Simulation summary

crystal; space group; system; theory; remark; result; experiment
SnTaO3F; Pc, no. 7; -; r²SCAN+rVV10; -; V/N 15.6 A^3/atom; -
barium hydride iodide; P4/nmm, no. 129; -; rev-vdW-DF2; -; calculated energy gap 2.65 eV; -
lithium zirconium nitride; P-3m1, no. 164; -; r²SCAN+rVV10; -; "D_calc 4.40 g cm⁻³; ΔE vs. competing phases -116 meV per atom; cohesive energy per atom 5.12 eV atom⁻¹"; -
Tb2CuO4; I4/mmm, no. 139; -; r2SCAN; -; V/N 12.4 A^3/atom; -
BaIrSb; P2_13, no. 198; -; r2SCAN; -; net magnetization 0.00 μB per atom; -
bismuth tribromide; P2_1/c, no. 14; -; r²SCAN+rVV10; without LO-TO splitting; top zone-centre optical mode 186 cm-1; -
AgGaSiSe4; P2221; -; HSE06; -; calculated energy gap 2.54 eV; AgGaSiSe4 (orthorhombic): band gap 2.42 eV (100 K)
SrIn2Pb2; I4/mmm; wavelength: 300, thickness: 10; PBEsol; -; "minimum plasma energy over polarizations 4.35 eV; reflectance at 300 nm 73 %; LSPR quality factor −ε′/ε″ (λ = 300 nm) 1.65; perceptual lightness L* 84; a* value 1; CIELAB b* -4"; -
K2YScO4; P2/m, no. 10; -; HSE06; -; calculated energy gap 5.37 eV; -
LiBiTe2; R-3m, no. 166; -; r2SCAN; -; me* 0.24 m_0; -
NaPb2SbTe4; Cm; -; r²SCAN+rVV10; -; "frequency of the lowest-lying optical mode 33 cm-1; frequency of the highest optical mode at the Γ point (LO–TO splitting included) 155 cm-1"; -
La5ScTl2; P4/mmm; -; r2SCAN; -; formation energy -0.27 eV atom⁻¹; -
AlTi4N5; R3m, no. 160; -; r2SCAN; -; formation energy -1.83 eV atom⁻¹; -
Hf2Te4O11Cl2; P-1, no. 2; -; r²SCAN+rVV10; -; calculated energy gap 3.53 eV; -
Ac2PdTl4In4; P4/mmm, no. 123; -; r2SCAN; -; V/N 27.9 A^3/atom; -
ScBe5; P6/mmm, no. 191; -; anisotropic Eliashberg theory in PBEsol; -; superconducting transition temperature from anisotropic Eliashberg theory 0.0 K; -
LaSbO; P4/nmm, no. 129; -; r2SCAN; -; formation energy -2.46 eV atom⁻¹; -
YSBr; Pmmn, no. 59; -; r²SCAN+rVV10; -; ε(0) 9.7; -
Ti2Pd2In; P4/mbm; -; r2SCAN; -; rms group velocity of electrons at the Fermi energy 3.24 10⁵ m/s; -
BiHf4Te3; P-6m2; -; rev-vdW-DF2; -; V/N 23.8 A^3/atom; -
CuNbCl6; R3, no. 146; -; HSE06; -; calculated minimum direct band gap 1.91 eV; -
Zr3SnO8; P2, no. 3; -; r²SCAN, for one domain at 0 K; -; absolute value of the piezoelectric charge constant d33 along the c axis 0.0 pC/N; -
HfBe2; Fd-3m; -; r2SCAN; -; net magnetization 0.34 μB per atom; -
Cs3TaSe4; Pnma, no. 62; -; r²SCAN+rVV10; -; net magnetization 0.00 μB per atom; -